DFT results

Calculations on Sc3ZrC2S2 in P3m1 with r²SCAN yield a colour CIELAB (L*) of 69, a colour CIELAB (a*) of -2, a colour CIELAB (b*) of 1 and a colour CIELAB (C*) of 2.

With r²SCAN, we obtain for Co5Pt in Amm2 a nearest neighbours (Co–Co) of 2.42 Å and a nearest neighbours (Co–Pt) of 2.55 Å.

With r²SCAN, we obtain for YV2Fe5Co5 in Imm2 a magnetisation of 1.18 T and a spin polarisation at Fermi level of -34 %.

Calculations on KLiMnO2 in C2/m with r2SCAN+U yield an elastic constant (C46) of -0.6 GPa.

With r2SCAN+rVV10, we obtain for Na2Ag2NpTe4 in C2/m a distance to the next valence band of its spin of 0.39 eV.

With r²SCAN, we obtain for BaCu5In2 in Immm an electrons per atom (filled shells, Ba 5p) of 6.0, a band centre from the Fermi level (filled shells, Ba 5p) of -13.34 eV, an electrons per atom (filled shells, Cu 3d) of 9.8, a band centre from the Fermi level (filled shells, Cu 3d) of -2.90 eV, an electrons per atom (filled shells, In 5s) of 1.5 and a band centre from the Fermi level (filled shells, In 5s) of -5.36 eV.

With r²SCAN, we obtain for LiEu2Fe2N3 in C2/c a shear modulus of 52.5 GPa, a Young's modulus of 131 GPa, a Poisson ratio of 0.25, a density of 6.76 g/cm³, a hydrostatic bulk modulus of 85.3 GPa and a universal anisotropy index of 0.62.

With r2SCAN+U+rVV10, we obtain for LiCr3Cl8 in R-3m a field gradient Vzz (Li) of 0.01 ×10²¹ V/m², a field gradient Vzz (Cr) of -5.42 ×10²¹ V/m², a field gradient's asymmetry (Cr) of 0.03, a quadrupole coupling size (Cr) of 19.7 MHz and a highest NQR line (Cr) of 9.83 MHz.

Calculations on MgCrF5 in P2_12_12_1 with r2SCAN+U yield a site moments (Cr) of 2.35 μB.

Calculations on Rh3IrZn4 in P4/mmm with r²SCAN yield a volume of 13.4 Å³/atom.

With r2SCAN+rVV10, we obtain for H5Se in Cm a volume of 12.4 Å³/atom.

Calculations on Rb2WSe4 in Pnma with r2SCAN+rVV10 yield a bulk over shear modulus of 1.81, a longitudinal sound speed of 2.51 km/s, a transverse sound speed of 1.42 km/s, a mean sound speed of 1.58 km/s, a Debye temperature of 146 K and a minimum lattice thermal conductivity of 0.29 W/(m K).